EAM (force field) predicts that the W-Mo compound WMo₂ (space group P-3m1) (uniaxial strain ε = -2.4% along [0001]) has a total energy per atom referenced to zero strain of 10.37 meV per atom and a stress along the uniaxial loading direction (positive for tension) of -9.021 GPa.

DFT-PBE gives the titanium vanadium niobium oxide TiV₂NbO₈ (space group C2/m) (-1% equibiaxial strain in (010)) a maximum first-shell bond length around vanadium of 1.984 Å and an out-of-plane strain ε⊥ for the (010) orientation of 0.673 %.